Calculated properties

formula	symmetry	case	functional	remark	result
MgO	Fm-3m	vanadium (V, which isn't a vacancy) on Mg's site, charge 0, spin 3/2, about Oh symmetry, nucleus: V with 6 O at 2.14 Å, part of the defect and with the most spin	r²SCAN on HSE06 geometries	transition-metal guests' couplings missed their lab check; the orbital term is left out, and may be large	A_iso(⁵¹V) -102 MHz; b(⁵¹V) (A_∥ = a + 2b) 0.00 MHz
thermal ALD of NiSi on Ni/Si-terminated NiSi(010) (axes b < a < c) from Ni(EtCp)2, then SiH4	-	doses: 10 Pa for 2 s then 100 Pa for 10 s, with 5 s purges	a mean-field microkinetic model on rev-vdW-DF2 (worse than guessing on published processes)	this model missed its lab check; growth from the precursor alone may be false; the model has no sink for the precursor's carbon, so any that stays limits growth; no growth of NiSi, with solid SiC favoured; that may be false, as this functional puts deposition too far uphill	net Ni growth per cycle at 200 °C 0.028 atoms/nm²; net Si growth per cycle at 200 °C 0.056 atoms/nm²; net Ni growth per cycle at 300 °C 0.00 atoms/nm²; net Si growth per cycle at 300 °C 0.00 atoms/nm²
clean GaAs(001)-(2×4)β2	-	reaction PH2C(CH3)3(g) → PHC(CH3)3* + H* (dissociative adsorption) at the two atoms of one dimer (bare As and bare As), top-layer dimer, 2.55 nm² cell	transition-state theory on HSE06-D3(BJ)//r²SCAN+rVV10	r2SCAN+rVV10 missed its lab check on barriers; the adsorbed state is at another site	log₁₀ of the first-order rate constant for reaction from the adsorbed state, in s⁻¹, at 400 °C -0.9; log₁₀ of the first-order rate constant for reaction from the adsorbed state, in s⁻¹, at 550 °C 1.5; log₁₀ of the first-order rate constant for reaction from the adsorbed state, in s⁻¹, at 700 °C 3.3
O-covered Ir(111) (0.25 ML, fcc sites, 2×2)	-	C atom (in C4CrO4; bonded to O and Cr; one of 3 alike) of reacted Cr(CO)6 (split into C4CrO4 (on Ir), CO2 (with O from the slab, with no bond to the surface) and CO (on Ir)), surface coverage 0.98 nm⁻²	r²SCAN+rVV10	other products may be lower	internuclear distance of the carbon-oxygen bond 1.15 Å; internuclear distance of the carbon-chromium bond 1.84 Å; height above the topmost non-hydrogen atom of the adsorbate-free surface 2.0 Å
Al2O3 (amorphous, bare surface)	-	Zn atom (bonded to 2 C, and to O and Al of the surface) of intact adsorbed ZnEt2, surface coverage 0.90 nm⁻²	HSE06 ΔSCF on r²SCAN+rVV10 geometries	not checked against measurements; one small patch, and a learned potential made the glass; at best metastable, as a reacted form is lower; a bond of the surface opens	chemical shift of the Zn 2p3/2 binding energy relative to Zn bonded to 2 C in gaseous ZnEt2 -0.85 eV
surface reaction SiH3Cl* → SiH3* + Cl* on silicon-terminated tetragonal MoSi2(112) precovered with 1.8 C6H6/nm²	-	in-plane cell area 1.65 nm²	r²SCAN+rVV10//rev-vdW-DF2	the same calculation in rev-vdW-DF2 missed its lab check on clean surfaces' barriers; an adsorbed state may be short-lived	reverse E_a relative to isolated adsorbed products 1.61 eV
Zr(NMe2)4 adsorbed on fluorinated rutile SnO2(110), with 4.7 terminal F and 4.7 bridging F per nm²	-	associative (non-dissociative) adsorption at 0.78 nm⁻²	rev-vdW-DF2//r²SCAN+rVV10	not checked against measurements; a lower structure may have been missed; depends on the slab's thickness; at best metastable, as a reacted form is lower in r2SCAN+rVV10	adsorbate binding energy E_b (more negative = stronger binding) -3.21 eV
amorphous In-Ga-Zn oxide (In:Ga:Zn = 1:4:1)	-	Zn atom (bonded to 4 O; 2.21 Å from the defect) at an O vacancy holding one H (charge +1; as H on metal; the missing O was bonded to 1 In, 1 Ga and 1 Zn; nearest metals Ga at 1.9 Å, In at 2.1 Å, Zn at 2.2 Å, Ga at 3.5 Å and Zn at 3.6 Å)	HSE06 on r²SCAN geometries	such values missed their lab check; a learned potential made the glass	⁶⁷Zn quadrupolar coupling constant C_Q 27.6 MHz
w-InN	-	C on the In site (C_{In}), charge state +1, off-center C, free-carrier scattering neglected, defect concentration 1×10²⁰ cm⁻³, directionally averaged	r²SCAN + T-matrix and Boltzmann transport	this method missed its lab check on dopants that give free carriers; the defect's scattering is probably a little low	κ_lat at room temperature with the defect modeled as a pure force-constant perturbation 25.3 W/m·K
a-Ga-Zn-O (cation ratio Ga:Zn = 2:1)	-	O atom (bonded to 2 Ga and 2 Zn at 1.83 to 2.25 Å), no defects, quench #7	LAK on r²SCAN geometries	such values missed their lab check; a learned potential made the glass	¹⁷O quadrupole coupling C_Q (eQV_zz/h) 3.43 MHz
AlH(CH3)2(a) → AlH(CH3)(a) + CH3(a) on Al-terminated Al3Ti(110) with 3.6 adsorbed N(CH3)2 per nm²	-	in-plane cell area 1.4 nm²	r²SCAN+rVV10//rev-vdW-DF2	this method puts whole depositions too far uphill; the layer rearranges into a higher form than its reference, and a lower one may exist; an adsorbed state may be short-lived; it may split as it lands	reaction energy with each species adsorbed separately -0.53 eV
normal Si–Si bond in the vicinity of the Si(001)-SiO2 interface (model no. 2)	-	1.9 Å into the Si from interface 1, total charge 0, reaction: Si-Si + HCl → Si-Cl + H-Si	r²SCAN + harmonic transition-state theory	one path at one site in one model; only H's modes are counted; no tunnelling; not checked against measurements	hydrogen/deuterium rate ratio of the forward reaction at 125 °C 2.3; hydrogen/deuterium rate ratio of the forward reaction at 400 °C 1.8; k_r,H/k_r,D at 125 °C 2.2; k_r,H/k_r,D at 400 °C 1.7
cubic BN	F-43m	B on the N site (B_{N}), charge +1, spin 1/2, about Cs symmetry, nucleus: B with 4 N at 1.55 to 1.59 Å, 3.85 Å from the atom with the most spin	DD-PBE0 on HSE06 geometries	the ground state is unsure	isotropic hyperfine parameter a for ¹¹B 8.06 MHz; ¹¹B anisotropic hyperfine constant b (A∥ = a + 2b) 2.09 MHz; boron-11 quadrupole coupling constant (QCC) 0.53 MHz; net spin within the atom's Voronoi cell 0.015 electrons
4H-SiC	-	P-C pair (P_{C}–C_{i}), at the h site of C, total magnetic moment 0 μ_B for q = +1 and 1 μ_B for q = 0	HSE06	may be a broken-symmetry spin state; it has rearranged away from the named sites	(+1/0) level relative to the valence band maximum 2.12 eV; (+1/0) level's depth below the conduction band minimum 1.02 eV
a-InGaZnO4	-	Ga atom (bonded to 4 O; 3.26 Å from the defect) at interstitial H (charge -1; as H on metal; nearest metals In at 1.8 Å, In at 2.2 Å, Zn at 2.4 Å, Ga at 3.1 Å and Ga at 3.3 Å)	r2SCAN	not checked against measurements; a learned potential made the glass; usually not the lowest form at this charge; includes a lasting rearrangement of the glass; without the cell's charged background, about 0.2 eV higher per unit of positive charge; with the core hole its sign may differ	Ga 1s binding energy shift in the initial-state approximation, relative to the Ga mean in the pristine film 0.20 eV; initial-state Ga 1s core-level shift (CLS) from the same atom's binding energy in the pristine structure 0.12 eV
amorphous oxide with a metal composition of In:Ga:Zn = 3:1:1	-	O atom (bonded to 2 In and 2 Zn at 1.91 to 2.34 Å), no defects, quench #6	LAK on r²SCAN geometries	such values missed their lab check; a learned potential made the glass	¹⁷O quadrupole coupling C_Q (eQV_zz/h) 3.18 MHz
2H-phase MoTe2 (P63/mmc) with 4.17% Ta-for-Mo substitution (dopant concentration 5.4×10²⁰ cm⁻³)	-	layered bulk, neutral dopants in a periodic supercell, undoped r2SCAN+rVV10 lattice parameters, without SOC	r²SCAN on r²SCAN+rVV10 geometries	the same calculation in HSE06 missed its lab check; the sampled k-points may miss some valleys	optical effective mass of holes m*_opt 1.37 m₀; unscreened plasma frequency 0.737 eV
single Ir adatom at a close-packed step on the Au(100) surface	-	-	r²SCAN+rVV10	this method missed its lab check on barriers; the adatom is metastable, as it's lower once it enters or rearranges the surface; it may sink or react before it hops; functionals disagree on its spin	migration barrier on the upper terrace, by hopping 1.340 eV; activation energy for hopping down over the step edge, starting at the upper edge 1.597 eV; Ehrlich–Schwoebel barrier for hopping (step-descent saddle energy minus terrace saddle energy) 0.191 eV; push-out barrier for step descent, from the upper edge 0.154 eV; Ehrlich–Schwöbel barrier via atomic exchange (saddle-point energy at the step minus that on the terrace) -1.253 eV
GeSe (amorphous)	-	reaction Ge-Se + NH3 → Ge-NH2 + H-Se of one molecule with one Ge-Se bond, for one 2.43 Å bond between the attacked Ge (bound to 2 Se, 2 Ge) and the leaving Se (bound to 2 Ge, bond angle 94°), selected for a low-energy transition state	PBE0-D3(BJ) on r²SCAN+rVV10 geometries	not checked against measurements; a learned potential made the glass	pre-reaction complex (PRC) formation energy from the free gas molecule and the empty glass host -0.42 eV
amorphous oxide with a metal composition of In:Ga:Zn = 3:2:1	-	O atom (bonded to 2 In and 2 Ga; to 1 In and 2 Ga without the defect; 3.98 Å from the defect) at an O vacancy (charge +2; the missing O was bonded to 1 In and 2 Ga; nearest metals In at 1.9 Å, Ga at 2.2 Å, Ga at 2.7 Å, Ga at 3.4 Å and Ga at 3.5 Å)	r2SCAN	such values missed their lab check; a learned potential made the glass; includes a lasting rearrangement of the glass; the sign means little, as η is near 1	¹⁷O quadrupole coupling C_Q (eQV_zz/h) -3.19 MHz; electric-field-gradient (EFG) asymmetry η 0.91
amorphous oxide with a metal composition of In:Ga:Zn = 4:1:1	-	Zn atom (bonded to 4 O and 1 H; to 4 O without the defect; 1.96 Å from the defect) at interstitial H (charge -1; as H on metal; nearest metals In at 1.8 Å, Zn at 2.0 Å, In at 2.6 Å, Ga at 3.0 Å and Ga at 3.2 Å)	r2SCAN	not checked against measurements; a learned potential made the glass; usually not the lowest form at this charge; without the cell's charged background, about 0.2 eV higher per unit of positive charge; with the core hole its sign may differ	Zn 1s binding energy shift in the initial-state approximation, relative to the Zn mean in the pristine film 0.06 eV; initial-state Zn 1s core-level shift (CLS) from the same atom's binding energy in the pristine structure 0.36 eV
β-Si3N4(0001) with NH2 and NH coverages of 6.0 and 6.0 nm⁻²	-	band of the Si-N stretch of NH2 bonded to Si (mixed with the motion of the slab's own bonds; 7 modes per cell) at the reacting site before the step N-H* + MoF6 → N-MoF5* + HF, in-plane cell area of 1.5 nm²	rev-vdW-DF2	such values missed their lab check in r2SCAN+rVV10; other bonds also changed, which the equation doesn't show	intensity-weighted band center in the harmonic approximation 809 cm⁻¹
a regular As-As bond near the interface of Al2O3 on As-terminated GaAs(001)	-	1.5 Å into the GaAs from interface 2, the lower As-terminated (001) face of GaAs against Al2O3, total charge 0, reaction: As-As + H2O → As-OH + H-As	RPBE + transition-state theory with a kT/h prefactor	one path at one site in one model; may include a change elsewhere in the stack; more than one step, with one saddle converged; not checked against measurements	log₁₀ of the forward reaction rate (s⁻¹) including zero-point energy at 125 °C -16.5; log₁₀ of the forward reaction rate (s⁻¹) including zero-point energy at 400 °C -4.2; log10 k_−1 (k_−1 in s⁻¹, reverse step, ZPE-corrected) at 125 °C -3.3; log10 k_−1 (k_−1 in s⁻¹, reverse step, ZPE-corrected) at 400 °C 3.6
amorphous HfSiO4	-	reaction Si-O + HBr → Si-Br + H-O of one molecule with one Si-O bond, at one 1.6 Å bond picked as typical, with the attacked Si bonded to 4 O, and the leaving O to 2 Si at an angle of 131° to the bond	PBE0-D3(BJ) on r²SCAN+rVV10 geometries	a learned potential made the glass; the molecule splits at another bond first; the attacked bond doesn't fully break	calculated cell bandgap at the Γ point after the reaction 5.99 eV